Simulation summary

| Crystal | Symmetry | System | Method | γ_surf [J/m2] |
|---|---|---|---|---|
| niobium monoselenide (NbSe) | I4₁md, #109 | (001)-oriented surface | r²SCAN+rVV10 | 1.19 |